Task: estimate the r2SCAN ΔSCF result for a copper interstitial in zinc-blende GaAs (charge +1, atom: As with 1 Cu at 2.50 Å and 4 Ga at 2.50 Å, 2.5 Å from the defect) (remark: such values missed their lab check; one k-point can split like atoms by about 0.3 eV).
Answer: binding-energy shift of the As 3d photoemission peak from its position in the defect-free material 0.32 eV, initial-state contribution to the As 3d core-level shift relative to the perfect crystal 0.38 eV and final-state term of the As 3d CLS (referenced to the defect-free bulk) -0.06 eV

Task: estimate the HSE06 ΔSCF result for an As atom (bonded to 2 Ga at 2.42 to 2.49 Å and 1 In at 2.56 Å; 0.8 Å into the In0.5Ga0.5As from the interface) in a stack of Al2O3 on In0.5Ga0.5As(110) (remark: atoms' shifts narrowly missed their lab check; one small model of the interface; the alloy is an ordered stand-in).
Answer: As 3d chemical shift from the average binding energy in the bulk-like region of the In0.5Ga0.5As -0.54 eV